Calculated properties

Compound & System & Method & Remark & Net Mo growth per cycle (300 °C) [atoms/nm²] \\
\hline
three-step thermal ALD of Mo on the Mo(110) surface with sequential Mo(C$_6$H$_6$)(CO)$_3$, O$_3$ and H$_2$ exposures & doses: 10 Pa for 2 s then 100 Pa for 10 s then 100 Pa for 10 s, with 5 s purges & a mean-field microkinetic model on r2SCAN+rVV10//rev-vdW-DF2 (worse than guessing on published processes) & this model missed its lab check; the model has no sink for the precursor's carbon, so any that stays limits growth; saturation is unsure, as dense layers rebuild the surface; self-limited growth, with solid MoO2 favoured & 2.4 \\